{"compound": "Na2As2SeS3", "space_group": "P1", "method": "r2SCAN meta-GGA", "D_calc [g/cc]": 3.14, "decomposition energy ΔE_d (compound minus competing phases) [meV per atom]": 8, "cohesion energy [eV atom⁻¹]": 3.11}
{"compound": "CsHgSb (cesium mercury antimonide)", "space_group": "P6_3/mmc", "method": "r2SCAN meta-GGA", "D_calc [g/cc]": 6.19, "decomposition energy ΔE_d (compound minus competing phases) [meV per atom]": -65, "cohesion energy [eV atom⁻¹]": 1.72, "density of states at the Fermi level [per eV per atom]": 0.03}
{"compound": "NaTaWB6 (sodium tantalum tungsten boride)", "space_group": "R-3m", "method": "r2SCAN meta-GGA", "D_calc [g/cc]": 9.31, "decomposition energy ΔE_d (compound minus competing phases) [meV per atom]": 40, "cohesion energy [eV atom⁻¹]": 6.39, "density of states at the Fermi level [per eV per atom]": 0.09}
{"compound": "tantalum dihydride", "space_group": "Fm-3m", "method": "r2SCAN meta-GGA", "D_calc [g/cc]": 13.24, "decomposition energy ΔE_d (compound minus competing phases) [meV per atom]": 45, "cohesion energy [eV atom⁻¹]": 4.32, "density of states at the Fermi level [per eV per atom]": 0.34}
{"compound": "KMgP", "space_group": "P4/nmm", "method": "r2SCAN+rVV10", "D_calc [g/cc]": 2.13, "decomposition energy ΔE_d (compound minus competing phases) [meV per atom]": -172, "cohesion energy [eV atom⁻¹]": 2.91}
{"compound": "Tc2FeP4 (technetium iron phosphide)", "space_group": "C2/m", "method": "DFT (PBEsol)", "D_calc [g/cc]": 6.75, "density of states at the Fermi level [per eV per atom]": 0.50}
{"compound": "TiGePo", "space_group": "P4/nmm", "method": "rev-vdW-DF2", "D_calc [g/cc]": 8.13, "decomposition energy ΔE_d (compound minus competing phases) [meV per atom]": 8, "density of states at the Fermi level [per eV per atom]": 0.34}
{"compound": "InTiO3 (indium titanium oxide)", "space_group": "P-31m", "method": "r2SCAN meta-GGA", "D_calc [g/cc]": 4.49, "decomposition energy ΔE_d (compound minus competing phases) [meV per atom]": 19, "cohesion energy [eV atom⁻¹]": 5.72}